DFT results

An O atom (bonded to 3 In and 1 Zn; 3.88 Å from the defect) at an O vacancy holding one H (charge -1; as H on metal; the missing O was bonded to 1 In, 1 Ga and 2 Zn; nearest metals Zn at 1.4 Å, Ga at 1.6 Å, Zn at 2.3 Å, In at 2.4 Å and Ga at 3.4 Å) in a-In–Ga–Zn–O with cation ratio In:Ga:Zn = 1:3:2 was studied in r2SCAN (remark: such values missed their lab check; a learned potential made the glass; it may ionize in a larger cell; metals trap two of the electrons, and in HSE06 such forms are almost never as stable as charge +1), where its ¹⁷O NMR quadrupolar coupling parameter C_Q equals 1.64 MHz and its asymmetry parameter η of the electric field gradient tensor equals 0.43.
An O atom (bonded to 3 In and 1 Zn; 3.91 Å from the defect) at an O vacancy (charge 0; the missing O was bonded to 3 In; nearest metals In at 2.0 Å, In at 2.1 Å, In at 2.3 Å, In at 2.9 Å and Zn at 3.2 Å) in a-In–Ga–Zn–O with cation ratio In:Ga:Zn = 10:1:1 was studied in HSE06 on r2SCAN geometries (remark: such values missed their lab check; a learned potential made the glass; it may ionize in a larger cell), where its ¹⁷O NMR quadrupolar coupling parameter C_Q equals 2.36 MHz.
An O atom (bonded to 2 In and 2 Zn; 2.66 Å from the defect) at an O vacancy holding one H (charge +1; as H on metal; the missing O was bonded to 2 In, 1 Ga and 1 Zn; nearest metals Ga at 2.0 Å, Zn at 2.2 Å, In at 2.4 Å, In at 2.6 Å and In at 2.8 Å) in a-In–Ga–Zn–O with cation ratio In:Ga:Zn = 4:1:1 was studied in HSE06 on r2SCAN geometries (remark: such values missed their lab check; a learned potential made the glass), where its ¹⁷O NMR quadrupolar coupling parameter C_Q equals 3.11 MHz.
An O atom (bonded to 2 In, 1 Ga and 1 Zn at 1.91 to 2.16 Å) in amorphous InGaZnO₄ with a low mass density of 5.24 g cm⁻³ (defect-free, quenched sample 6) was studied in HSE06 on r2SCAN geometries (remark: such values missed their lab check; a learned potential made the glass), where its ¹⁷O NMR quadrupolar coupling parameter C_Q equals -2.17 MHz.
An O atom (bonded to 3 Ga; 2.99 Å from the defect) at an O vacancy (charge +2; the missing O was bonded to 2 Ga and 2 Zn; nearest metals Ga at 1.8 Å, Ga at 2.4 Å, Zn at 2.5 Å, Zn at 2.8 Å and Zn at 2.8 Å) in Ga-Zn-O in the amorphous phase (Ga:Zn at. ratio 1:1) was studied in HSE06 on r2SCAN geometries (remark: such values missed their lab check; a learned potential made the glass; includes a lasting rearrangement of the glass), where its ¹⁷O NMR quadrupolar coupling parameter C_Q equals 5.82 MHz.
An O atom (bonded to 4 In at 2.08 to 2.26 Å) in In₂O₃ with an amorphous structure (defect-free, quenched sample 1) was studied in HSE06 on r2SCAN geometries (remark: such values missed their lab check; a learned potential made the glass), where its ¹⁷O NMR quadrupolar coupling parameter C_Q equals 2.15 MHz.
Within HSE06 on r2SCAN geometries, an O atom (bonded to 1 In and 3 Zn at 1.94 to 2.20 Å) in In-Zn-O in the amorphous phase (In:Zn at. ratio 1:5) (defect-free, quenched sample 1) (remark: such values missed their lab check; a learned potential made the glass) is found to have a ¹⁷O NMR quadrupolar coupling parameter C_Q of -2.78 MHz.
An O atom (bonded to 1 In and 3 Zn; 3.99 Å from the defect) at interstitial H (charge -1; as H on metal; nearest metals Zn at 1.7 Å, In at 1.9 Å, Zn at 2.5 Å, In at 2.9 Å and Zn at 3.2 Å) in a-In–Ga–Zn–O with cation ratio In:Ga:Zn = 1:1:4 was studied in LAK on r2SCAN geometries (remark: such values missed their lab check; a learned potential made the glass; usually not the lowest form at this charge), where its ¹⁷O NMR quadrupolar coupling parameter C_Q equals -0.91 MHz.
Within LAK on r2SCAN geometries, an O atom (bonded to 2 In and 2 Zn; 3.31 Å from the defect) at an O vacancy (charge 0; the missing O was bonded to 2 In, 1 Ga and 1 Zn; nearest metals Ga at 1.8 Å, In at 2.1 Å, In at 2.1 Å, Zn at 2.5 Å and Ga at 3.5 Å) in a-In–Ga–Zn–O with cation ratio In:Ga:Zn = 5:1:3 (remark: such values missed their lab check; a learned potential made the glass) is found to have a ¹⁷O NMR quadrupolar coupling parameter C_Q of 3.61 MHz.
An O atom (bonded to 1 In and 2 Ga; 3.71 Å from the defect) at interstitial H (charge -1; as H on metal; nearest metals Ga at 1.6 Å, Zn at 2.5 Å, Ga at 2.7 Å, In at 2.9 Å and In at 3.3 Å) in amorphous In-Ga-Zn oxide (In:Ga:Zn = 1:4:1) was studied in LAK on r2SCAN geometries (remark: such values missed their lab check; a learned potential made the glass; usually not the lowest form at this charge), where its ¹⁷O NMR quadrupolar coupling parameter C_Q equals 5.08 MHz.
An O atom (neighbours Ga at 1.88 Å (which has 4 O), Ga at 1.89 Å (4 O), In at 2.27 Å (5 O); 2.92 Å from the defect) at an O vacancy holding one H (charge +1; as H on metal; the missing O was bonded to 2 In and 1 Ga; nearest metals Ga at 1.9 Å, In at 2.2 Å, In at 2.4 Å, Ga at 3.0 Å and Ga at 3.4 Å) in In-Ga-O in the amorphous phase (In:Ga at. ratio 1:2) was studied in r2SCAN (remark: such values missed their lab check; a learned potential made the glass), where its ¹⁷O NMR quadrupolar coupling parameter C_Q equals 6.72 MHz and its asymmetry parameter η of the electric field gradient tensor equals 0.26.
Within r2SCAN with semicore states, an O atom (bonded to 1 In and 3 Zn at 2.00 to 2.11 Å) in amorphous In-Ga-Zn oxide (In:Ga:Zn = 4:2:3) (defect-free, quenched sample 4) (remark: such values missed their lab check; a learned potential made the glass) is found to have a ¹⁷O NMR quadrupolar coupling parameter C_Q of -3.29 MHz.
Within LAK on r2SCAN geometries, an O atom (bonded to 3 In and 1 Zn; 3.44 Å from the defect) at interstitial H (charge -1; as a hydroxyl; nearest metals Zn at 2.6 Å, In at 2.7 Å, In at 2.8 Å, Zn at 2.9 Å and In at 3.1 Å) in In-Zn-O in the amorphous phase (In:Zn at. ratio 2:1) (remark: such values missed their lab check; a learned potential made the glass; it may ionize in a larger cell; metals trap two of the electrons, and in HSE06 such forms are almost never as stable as charge +1) is found to have a ¹⁷O NMR quadrupolar coupling parameter C_Q of 1.28 MHz.
An O atom (bonded to 1 In and 2 Ga; 3.05 Å from the defect) at an O vacancy (charge 0; the missing O was bonded to 3 In; nearest metals In at 1.7 Å, In at 1.8 Å, In at 2.2 Å, In at 3.2 Å and Ga at 3.6 Å) in amorphous In-Ga-Zn oxide (In:Ga:Zn = 3:1:1) was studied in LAK on r2SCAN geometries (remark: such values missed their lab check; a learned potential made the glass), where its ¹⁷O NMR quadrupolar coupling parameter C_Q equals 3.37 MHz.
An O atom (bonded to 2 In and 1 Zn; 3.99 Å from the defect) at interstitial H (charge -1; as H on metal; nearest metals Zn at 1.7 Å, In at 2.0 Å, Ga at 2.7 Å, In at 3.2 Å and In at 3.3 Å) in a-In–Ga–Zn–O with cation ratio In:Ga:Zn = 2:1:1 was studied in HSE06 on r2SCAN geometries (remark: such values missed their lab check; a learned potential made the glass; usually not the lowest form at this charge; the sign means little, as η is near 1), where its ¹⁷O NMR quadrupolar coupling parameter C_Q equals 5.22 MHz.
An O atom (bonded to 2 In and 1 Ga; 3.04 Å from the defect) at interstitial H (charge +1; as a hydroxyl; nearest metals Zn at 2.4 Å, Ga at 2.4 Å, In at 2.4 Å, Ga at 2.8 Å and In at 2.8 Å) in a-In–Ga–Zn–O with cation ratio In:Ga:Zn = 1:2:1 was studied in r2SCAN (remark: such values missed their lab check; a learned potential made the glass), where its ¹⁷O NMR quadrupolar coupling parameter C_Q equals 4.95 MHz and its asymmetry parameter η of the electric field gradient tensor equals 0.66.
An O atom (bonded to 2 In and 1 Ga at 1.92 to 2.11 Å) in In-Ga-O in the amorphous phase (In:Ga at. ratio 3:1) (defect-free, quenched sample 4) was studied in HSE06 on r2SCAN geometries (remark: such values missed their lab check; a learned potential made the glass), where its ¹⁷O NMR quadrupolar coupling parameter C_Q equals 4.73 MHz.
An O atom (bonded to 1 In, 1 Ga and 2 Zn; 2.65 Å from the defect) at an O vacancy holding one H (charge -1; as H on metal; the missing O was bonded to 1 In, 1 Ga and 2 Zn; nearest metals In at 1.7 Å, In at 2.1 Å, Zn at 2.2 Å, Ga at 2.7 Å and Zn at 3.2 Å) in a-In–Ga–Zn–O with cation ratio In:Ga:Zn = 1:1:2 was studied in HSE06 on r2SCAN geometries (remark: such values missed their lab check; a learned potential made the glass; metals trap two of the electrons, and in HSE06 such forms are almost never as stable as charge +1; includes a lasting rearrangement of the glass), where its ¹⁷O NMR quadrupolar coupling parameter C_Q equals 3.36 MHz.
An O atom (bonded to 1 In, 2 Ga and 1 Zn at 1.92 to 2.26 Å) in a-In–Ga–Zn–O with cation ratio In:Ga:Zn = 2:2:1 (defect-free, quenched sample 2) was studied in r2SCAN (remark: such values missed their lab check; a learned potential made the glass), where its ¹⁷O NMR quadrupolar coupling parameter C_Q equals -2.53 MHz and its asymmetry parameter η of the electric field gradient tensor equals 0.50.
An O atom (bonded to 2 In and 2 Zn; 3.49 Å from the defect) at an O vacancy (charge 0; the missing O was bonded to 1 In, 2 Ga and 1 Zn; nearest metals In at 1.7 Å, Ga at 2.0 Å, Zn at 2.1 Å, Ga at 2.2 Å and In at 3.7 Å) in a-In–Ga–Zn–O with cation ratio In:Ga:Zn = 3:1:2 was studied in LAK on r2SCAN geometries (remark: such values missed their lab check; a learned potential made the glass; it may ionize in a larger cell), where its ¹⁷O NMR quadrupolar coupling parameter C_Q equals -1.64 MHz.
Within r2SCAN, an O atom (bonded to 2 In and 2 Zn; 3.49 Å from the defect) at interstitial H (charge -1; as H on metal; nearest metals Zn at 1.6 Å, Zn at 1.8 Å, Zn at 2.3 Å, Zn at 3.1 Å and In at 3.3 Å) in In-Zn-O in the amorphous phase (In:Zn at. ratio 1:2) (remark: such values missed their lab check; a learned potential made the glass; usually not the lowest form at this charge; includes a lasting rearrangement of the glass) is found to have a ¹⁷O NMR quadrupolar coupling parameter C_Q of -2.48 MHz and an asymmetry parameter η of the electric field gradient tensor of 0.46.